Simulation summary

r2SCAN on r2SCAN+rVV10 geometries gives a surface Zr atom (bonded to 6 O, and to P of the adsorbate; 1.6 Å below the adsorbate-free surface's top heavy atom) beside intact adsorbed PH3 on hydroxylated monoclinic ZrO2(-111), with 4.5 bridging OH per nm² (coverage 0.75 per nm²) a Bader charge of Zr (ground state) of 2.61 e and a Bader charge of Zr (with the core hole, counting its charge) of 2.65 e.